## RuO₄ on a free-standing WS₂ monolayer, molecularly adsorbed at 0.72 per nm²
r2SCAN+rVV10 results
slab deformation energy: 0.00 eV
adsorbate deformation energy: 0.01 eV
interaction energy of the deformed adsorbate and surface: -0.41 eV
change in nonlocal dispersion energy on adsorption: -0.26 eV
ΔE_ZPE on adsorption: 0.01 eV
highest harmonic wavenumber of the adsorbate: 983 cm-1

## RuCp2 adsorbed on hydroxylated α-Al2O3(0001), with 5.1 terminal OH and 5.1 bridging OH per nm², molecularly adsorbed at 0.73 per nm²
r2SCAN+rVV10 results
remark: a bond of the surface opens
slab deformation energy: 0.26 eV
adsorbate deformation energy: 0.06 eV
interaction energy of the deformed adsorbate and surface: -1.31 eV
change in nonlocal dispersion energy on adsorption: -0.45 eV

## CH3COOH adsorbed on clean IrO₂(110), molecularly adsorbed at 0.83 per nm²
r2SCAN+rVV10 results
remark: the thin slab distorts; at best metastable, as a reacted form is lower in r2SCAN+rVV10
slab deformation energy: 0.11 eV
adsorbate deformation energy: 0.16 eV
interaction energy of the deformed adsorbate and surface: -2.38 eV
change in nonlocal dispersion energy on adsorption: -0.33 eV

## hexafluoroacetylacetone (enol) adsorbed on hydroxylated wurtzite ZnO(0001), with 5.6 bridging OH per nm², molecularly adsorbed at 0.92 per nm²
r2SCAN+rVV10 results
remark: the slab has an unscreened polarization field; a bond of the surface opens
slab deformation energy: 3.29 eV
adsorbate deformation energy: 3.65 eV
interaction energy of the deformed adsorbate and surface: -9.44 eV
change in nonlocal dispersion energy on adsorption: -0.60 eV

## pyridine adsorbed on β-Si3N4(10-10) with 4.5 NH2 and 4.5 NH per nm², molecularly adsorbed at 0.76 per nm²
r2SCAN+rVV10 results
slab deformation energy: 0.04 eV
adsorbate deformation energy: 0.00 eV
interaction energy of the deformed adsorbate and surface: -0.63 eV
change in nonlocal dispersion energy on adsorption: -0.33 eV

## CoCp2 adsorbed on hydroxylated β-Ga2O3(010), with 5.8 terminal OH and 5.8 bridging OH per nm², molecularly adsorbed at 0.73 per nm²
r2SCAN+rVV10 results
slab deformation energy: 0.19 eV
adsorbate deformation energy: 0.05 eV
interaction energy of the deformed adsorbate and surface: -1.23 eV
change in nonlocal dispersion energy on adsorption: -0.54 eV

## AsH₃/m-HfO₂(1̄11), hydroxylated (terminal OH: 2.3 nm⁻², bridging OH: 2.3 nm⁻², H₂O: 2.3 nm⁻²), molecularly adsorbed at 0.76 per nm²
r2SCAN+rVV10 results
slab deformation energy: 0.08 eV
adsorbate deformation energy: 0.03 eV
interaction energy of the deformed adsorbate and surface: -0.66 eV
change in nonlocal dispersion energy on adsorption: -0.23 eV
ΔE_ZPE on adsorption: 0.05 eV
highest harmonic wavenumber of the adsorbate: 2257 cm-1

## NO on GaN(0001) with the top Ga atoms 75% NH₂- and 25% NH₃-covered, molecularly adsorbed at 0.95 per nm²
r2SCAN+rVV10 results
remark: the slab has an unscreened polarization field
slab deformation energy: 0.02 eV
adsorbate deformation energy: 0.00 eV
interaction energy of the deformed adsorbate and surface: -0.24 eV
change in nonlocal dispersion energy on adsorption: -0.09 eV
ΔE_ZPE on adsorption: 0.02 eV
highest harmonic wavenumber of the adsorbate: 1868 cm-1

## MoO₂Cl₂/anatase-TiO₂(001), clean surface, molecularly adsorbed at 0.78 per nm²
r2SCAN+rVV10 results
remark: partly dissociated, with a bond stretched by over 18%; the real surface's reconstruction is left out; the surface is metastable, as it has a lower form; a bond of the surface opens
slab deformation energy: 4.65 eV
adsorbate deformation energy: 4.66 eV
interaction energy of the deformed adsorbate and surface: -12.98 eV
change in nonlocal dispersion energy on adsorption: -0.47 eV
ΔE_ZPE on adsorption: 0.05 eV
highest harmonic wavenumber of the adsorbate: 1008 cm-1

## MoCl₅ on clean Ni(111), molecularly adsorbed at 1.20 per nm²
r2SCAN+rVV10 results
slab deformation energy: 0.22 eV
adsorbate deformation energy: 2.38 eV
interaction energy of the deformed adsorbate and surface: -7.40 eV
change in nonlocal dispersion energy on adsorption: -0.89 eV
ΔE_ZPE on adsorption: 0.00 eV
highest harmonic wavenumber of the adsorbate: 359 cm-1

## H2 adsorbed on hydroxylated bixbyite Y2O3(111), with 3.1 bridging OH per nm², coverage 0.52 per nm², intact
r2SCAN+rVV10 results
slab deformation energy: 0.00 eV
adsorbate deformation energy: 0.00 eV
interaction energy of the deformed adsorbate and surface: -0.14 eV
change in nonlocal dispersion energy on adsorption: -0.05 eV
ΔE_ZPE on adsorption: 0.08 eV
highest harmonic wavenumber of the adsorbate: 4279 cm-1

## Ta(NtBu)(NEt2)3 adsorbed on Si(100)-(2×1), with one NH2 and one H on each dimer, and every NH2 on the same side of the row, molecularly adsorbed at 0.42 per nm²
r2SCAN+rVV10 results
slab deformation energy: 0.05 eV
adsorbate deformation energy: 0.08 eV
interaction energy of the deformed adsorbate and surface: -0.99 eV
change in nonlocal dispersion energy on adsorption: -0.69 eV

## GaMe3 adsorbed on α-cristobalite SiO2(101) with 4.9 Si-H per nm², molecularly adsorbed at 0.61 per nm²
r2SCAN+rVV10 results
slab deformation energy: 0.03 eV
adsorbate deformation energy: 0.04 eV
interaction energy of the deformed adsorbate and surface: -0.54 eV
change in nonlocal dispersion energy on adsorption: -0.29 eV

## GaEt3 adsorbed on bare hexagonal La2O3(0001), coverage 0.83 per nm², intact
r2SCAN+rVV10 results
slab deformation energy: 0.19 eV
adsorbate deformation energy: 0.51 eV
interaction energy of the deformed adsorbate and surface: -2.51 eV
change in nonlocal dispersion energy on adsorption: -0.63 eV